Calculated properties

With r2SCAN+rVV10, we obtain for the reaction SiH2Cl* + H* → SiH2* + HCl(g) (elimination from an adsorbed fragment; the group's Cl leaves with the other site's H, and its Si atom bonds to that site) at two neighbouring atoms of a step's edge (Si-SiH2Cl and Si-H) on otherwise H-passivated 4H-SiC(0001̄) surface with bilayer-high steps (2.62 nm² slab cell) a zero-point energy correction to the activation energy of -0.13 eV and a ΔZPE of reaction (to separated products) of -0.10 eV. With r2SCAN+rVV10, we obtain for the reaction SiH3CH3(g) → SiH2CH3* + H* (dissociative adsorption) at the two atoms of one dimer (bare Si and bare Si) on clean Si(001)-2×1, with one P atom just under the site (2.36 nm² cell) a zero-point energy correction to the activation energy from the adsorbed state of -0.01 eV, a ZPE correction to the transition state energy, referenced to the separated reactants of 0.01 eV, a ZPE correction to the adsorption energy of the unreacted adsorbed state of 0.03 eV and a ZPE correction to the reaction energy, separated reactants → product of 0.05 eV.